Simulation summary

Calculations on monoclinic Li2 Mn1 O8 P2 V1 in P2_1/m with DFT (r2SCAN) yield a density ρ of 3.48 g/cm^3, an energy relative to competing phases of 21 meV/atom and a cohesive energy of 5.35 eV atom⁻¹.

With DFT (r2SCAN), we obtain for hexagonal Ga2 Mn6 Sn4 Zr1 in P6/mmm a density ρ of 7.36 g/cm^3, an energy relative to competing phases of 50 meV/atom, a cohesive energy of 3.52 eV atom⁻¹ and a DOS at E_F of 0.56 per eV per atom.

Calculations on rhombohedral Au4 K2 Sr1 in R-3m with optB88-vdW yield a density ρ of 8.32 g/cm^3, an energy relative to competing phases of 45 meV/atom and a DOS at E_F of 0.26 per eV per atom.

Calculations on cubic Hf1 Mo1 Tc2 in Fm-3m with DFT (r2SCAN) yield a density ρ of 12.25 g/cm^3, an energy relative to competing phases of -15 meV/atom, a cohesive energy of 6.47 eV atom⁻¹ and a DOS at E_F of 0.35 per eV per atom.

With r2SCAN+D4, we obtain for monoclinic C6 F4 O2 in P2_1/c a density ρ of 2.10 g/cm^3 and an energy relative to competing phases of 409 meV/atom.

With DFT (r2SCAN), we obtain for orthorhombic P1 Pt8 Sr2 in Amm2 a density ρ of 14.33 g/cm^3, an energy relative to competing phases of -38 meV/atom, a cohesive energy of 5.56 eV atom⁻¹ and a DOS at E_F of 0.40 per eV per atom.

Calculations on monoclinic Ca2 Mo1 O6 Ta1 in P2_1/m with r2SCAN+U yield a density ρ of 6.14 g/cm^3 and an energy relative to competing phases of -13 meV/atom.

With r2SCAN+U, we obtain for Bi2MnScO6 in C2/c a density ρ of 7.80 g/cm^3 and an energy relative to competing phases of 33 meV/atom.

Calculations on tetragonal Ag2 In4 Li1 in P4/mmm with DFT (r2SCAN) yield a density ρ of 7.50 g/cm^3, an energy relative to competing phases of 11 meV/atom, a cohesive energy of 2.56 eV atom⁻¹ and a DOS at E_F of 0.30 per eV per atom.

Calculations on trigonal Hg1 Sb2 in P-3m1 with r2SCAN+rVV10 yield a density ρ of 8.57 g/cm^3, an energy relative to competing phases of 41 meV/atom, a cohesive energy of 2.05 eV atom⁻¹ and a DOS at E_F of 0.318 per eV per atom.

With DFT (r2SCAN), we obtain for orthorhombic Al1 As1 Cd1 Se1 in Pca2_1 a density ρ of 4.79 g/cm^3, an energy relative to competing phases of 0 meV/atom and a cohesive energy of 3.21 eV atom⁻¹.

Calculations on trigonal Ge1 Si1 Te3 in P-31m with r2SCAN+rVV10 yield a density ρ of 5.51 g/cm^3, an energy relative to competing phases of 10 meV/atom, a cohesive energy of 3.33 eV atom⁻¹ and a DOS at E_F of 0.46 per eV per atom.

With DFT (r2SCAN), we obtain for Sr5Mg4In4 in I4/m a density ρ of 3.93 g/cm^3 and a cohesive energy of 2.32 eV atom⁻¹.

Calculations on Li4CaP2 in R-3m with DFT (r2SCAN) yield a density ρ of 1.86 g/cm^3, an energy relative to competing phases of 4 meV/atom and a cohesive energy of 3.13 eV atom⁻¹.

With DFT (r2SCAN), we obtain for orthorhombic Cd1 Cu2 S3 Si1 Te1 in Pmn2_1 a density ρ of 4.82 g/cm^3, an energy relative to competing phases of 47 meV/atom and a cohesive energy of 3.59 eV atom⁻¹.

With r2SCAN+rVV10, we obtain for CsCl-type MgRh in Pm-3m a density ρ of 7.23 g/cm^3, an energy relative to competing phases of -58 meV/atom, a cohesive energy of 4.26 eV atom⁻¹ and a DOS at E_F of 0.44 per eV per atom.

Calculations on monoclinic Ga1 Hf2 Si1 in P2_1/m with DFT (r2SCAN) yield a density ρ of 10.68 g/cm^3, an energy relative to competing phases of -19 meV/atom, a cohesive energy of 5.81 eV atom⁻¹ and a DOS at E_F of 0.38 per eV per atom.

Calculations on rock-salt BaO in Fm-3m with DFT (r2SCAN) yield a density ρ of 5.87 g/cm^3 and an energy relative to competing phases of -502 meV/atom. Measurements on it find a density of 6.09 g/cm³ (halite, calculated from molar volume).

Calculations on orthorhombic Hg1 Mg1 Se2 in Pmn2_1 with r2SCAN+rVV10 yield a density ρ of 5.79 g/cm^3, an energy relative to competing phases of 35 meV/atom and a cohesive energy of 2.82 eV atom⁻¹.

Calculations on Mg3Ir in P63/mmc with DFT (r2SCAN) yield a density ρ of 6.01 g/cm^3, an energy relative to competing phases of 16 meV/atom, a cohesive energy of 3.40 eV atom⁻¹ and a DOS at E_F of 0.35 per eV per atom.

Calculations on monoclinic Re1 Zr5 in C2/m with DFT (r2SCAN) yield a density ρ of 8.26 g/cm^3, an energy relative to competing phases of 36 meV/atom and a DOS at E_F of 1.20 per eV per atom.

With DFT (PBEsol), we obtain for rhombohedral Ca3 Ni8 Pt1 in R-3m a density ρ of 7.57 g/cm^3, an energy relative to competing phases of -2 meV/atom and a DOS at E_F of 0.80 per eV per atom.

Calculations on rutile GeO2 in P4_2/mnm with r2SCAN+rVV10 yield a density ρ of 6.26 g/cm^3, an energy relative to competing phases of -526 meV/atom and a cohesive energy of 5.16 eV atom⁻¹. When it is measured, the density is 6.3 g/cm³ (tetragonal) and the cohesive energy is 340.9 kcal/mol (rutile).

With DFT (r2SCAN), we obtain for orthorhombic Au1 Hf2 Pd2 in Cmcm a density ρ of 14.24 g/cm^3, an energy relative to competing phases of 33 meV/atom, a cohesive energy of 5.59 eV atom⁻¹ and a DOS at E_F of 0.50 per eV per atom.

With DFT (r2SCAN), we obtain for orthorhombic Ho4 Pt1 Si3 in Pmm2 a density ρ of 9.05 g/cm^3, an energy relative to competing phases of 24 meV/atom and a DOS at E_F of 0.51 per eV per atom.

With r2SCAN+rVV10, we obtain for rhombohedral Mn1 Ta2 V3 in R-3m a density ρ of 11.02 g/cm^3, an energy relative to competing phases of -39 meV/atom, a cohesive energy of 6.02 eV atom⁻¹ and a DOS at E_F of 0.39 per eV per atom.

With r2SCAN+rVV10, we obtain for Li2Pd3Au7 in Fmmm a density ρ of 14.93 g/cm^3, an energy relative to competing phases of 27 meV/atom, a cohesive energy of 3.87 eV atom⁻¹ and a DOS at E_F of 0.30 per eV per atom.

With DFT (r2SCAN), we obtain for orthorhombic Ga1 Ge3 Pr3 in Imm2 a density ρ of 6.87 g/cm^3, an energy relative to competing phases of 18 meV/atom and a DOS at E_F of 0.45 per eV per atom.

With DFT (r2SCAN), we obtain for L21 Ru2CrGe a density ρ of 10.23 g/cm^3, an energy relative to competing phases of -165 meV/atom and a cohesive energy of 5.29 eV atom⁻¹.

Calculations on orthorhombic Ga5 Sc2 Zn1 in Pbam with DFT (r2SCAN) yield a density ρ of 6.30 g/cm^3, an energy relative to competing phases of -10 meV/atom, a cohesive energy of 3.48 eV atom⁻¹ and a DOS at E_F of 0.30 per eV per atom.

Calculations on monoclinic Bi1 O4 Zr1 in P2/c with DFT (r2SCAN) yield a density ρ of 7.36 g/cm^3, an energy relative to competing phases of 82 meV/atom and a cohesive energy of 5.56 eV atom⁻¹.

With DFT (r2SCAN), we obtain for TaGe2 in P6222 a density ρ of 11.27 g/cm^3, an energy relative to competing phases of 26 meV/atom, a cohesive energy of 5.41 eV atom⁻¹ and a DOS at E_F of 0.39 per eV per atom. Experimentally, it has a density of 11.392 g/cm³ (CrSi2 type, X-ray density).